Computed values

Within optB86b-vdW, Si_O (site 3 of 4) in post-titanite CaGe2O5 (1 in 20) (remark: doubtful: it includes the strain energy of another functional's geometry) is found to have a substitutional energy of 4.7 eV. Within HSE06 hybrid DFT, Au substituting for Mg in MgRh4Zn2In (P4/mmm) (1 in 4) is found to have a substitutional energy of 2.0 eV. Within r²SCAN+D3(BJ)-ATM, Pt_Na in NaAg2BiBr6 (No. 146) (1 in 4) (remark: doubtful) is found to have a substitutional energy of 5.1 eV. Li_Mg in Mg4LaZn8 (No. 12) (1 in 8) was studied in r2SCAN meta-GGA, where its substitutional energy equals -0.1 eV. Within SevenNet-0 (machine-learned potential), Cl_F in KF (potassium fluoride) (No. 221) (1 in 16) is found to have a substitutional energy of 1.8 eV. Be_N (site 1 of 2) in CoSb2-type iridium pernitride (1 in 24) was studied in HSE06 hybrid DFT, where its substitutional energy equals 2.0 eV. H_O (site 2 of 3) in Ba2WO3F4 (No. 9) (1 in 12) was studied in WC (remark: doubtful: it includes the strain energy of another functional's geometry), where its substitutional energy equals 4.2 eV. Within r2SCAN meta-GGA, Ba_La in Mg2LaNbN4 (No. 31) (1 in 4) is found to have a substitutional energy of 3.3 eV.